Calculated properties

monoclinic hafnium oxide in #14, Te$_{\mathrm{O}}$, charge +1, spin 1/2, on the O site with 3 Hf at a mean 2.08 Å, about C1 symmetry
functional: DD-PBE0 on HSE06 geometries
remark: this charge is never the stable one
total spin population on the Hf atoms: 0.12 electrons
total spin population on the O atoms: 0.42 electrons
total spin population on the Te atoms: 0.46 electrons